Simulation summary

Within r²SCAN + transition-state theory with r²SCAN vibrations, cubic PtAl intermetallic (space group P2$_{1}$3, no. 198) (no deviation from stoichiometry) (remark: this method missed its lab check on diffusion in compounds; a lower path may exist) is found to have a Arrhenius activation energy at 300 °C of the net-transport (not tracer) diffusivity of Al of 2.70 eV, a log10 of the net-transport (not tracer) diffusivity of Al in cm²/s at 100 °C of -37.5, a log10 of the net-transport (not tracer) diffusivity of Al in cm²/s at 300 °C of -24.8, a log10 of the net-transport (not tracer) diffusivity of Al in cm²/s at 400 °C of -21.3, a prefactor of the net-transport (not tracer) diffusivity of Al of 0.08 cm²/s and an activation volume of the net-transport (not tracer) diffusivity of Al of 1.12 atomic volumes. Within ωB97M-V//ωB97X-D3(BJ), the gas-phase dissociative ionization e⁻ + CoMe(CO)2 → Co(CO)2⁺ + CH3 + 2 e⁻ (remark: not checked against measurements) is found to have a thermochemical threshold energy at 0 K of 8.61 eV. O interstitial in amorphous In-Ga-Zn-O (In:Ga:Zn = 5:1:6) (at a site where it rests at charge 0 as a peroxide ion, with O bonded to In at 2.20 Å, In at 2.28 Å, In at 2.55 Å, and O bonded to In at 2.23 Å, In at 2.28 Å, Zn at 2.40 Å, Fermi level at the conduction band minimum, against ½O2) was studied in HSE06 (relaxed in HSE06) (remark: a learned potential made the glass; not checked against measurements, and a related check on crystals missed; one site in one model), where its formation energy (charge 0) equals 0.78 eV and its formation energy (charge -1) equals 0.79 eV. Within PBE0-D3(BJ)//ωB97X-D3(BJ), the gas-phase dissociative ionization e⁻ + CCl3O → COCl2 + Cl⁺ + 2 e⁻ (parent molecule: trichloromethoxy radical) (remark: not checked against measurements) is found to have a thermochemical threshold energy at 0 K of 12.47 eV. Within HSE06 on r²SCAN+rVV10 geometries, polar orthorhombic (Pca21) HfO2 with uncompensated vacancies on 4.69% of the O sites (stress-free, Hf32O61 cell, uniform polarization reversal with the polar and spacer layers swapping roles) (remark: not checked against measurements) is found to have a switching barrier of 73.1 meV per formula unit. Within HSE06 ΔSCF on r²SCAN geometries, O on N's site next to interstitial H in wurtzite GaN (space group P63mc) (charge 0, atom: O with 4 Ga at 1.92 to 2.13 Å, part of the defect) (remark: such values missed their lab check) is found to have a core-level O 1s binding-energy shift (relative to O on N's site at charge +1) of -1.11 eV. An O atom (bonded to 2 Si at 1.57 to 1.74 Å with an angle of 152°; 3.2 Å from the defect's centre; 2.2 Å into the amorphous SiO2 from the interface) at interstitial H (charge -1; 4.3 Å into the amorphous SiO2 from the interface) in a stack of SiO$_{2}$ on Si$_{0.75}$Ge$_{0.25}$(001) biaxially strained to the Si lattice constant was studied in HSE06 ΔSCF (remark: atoms' shifts narrowly missed their lab check; one small model of the interface; the alloy is an ordered stand-in), where its core-level O 1s binding-energy shift (relative to the same atom without the defect) equals -2.22 eV. Within ωB97M-V/SMD//B3LYP-D4, the intermediate in the aqueous cleavage of the Si-O bond of Si(C2H5)(OH)2-OSiH3 (a cluster model of a low-k film or a silane's monolayer) by H3PO4 (3 further explicit waters, etchant at 1 mol/L, associative path; at this point: adduct) is found to have a Si-O Wiberg bond order (bond to the leaving group) of 0.70, an intrinsic atomic orbital charge on the central Si of 1.77 e and an intrinsic atomic orbital charge on the leaving O of -1.01 e.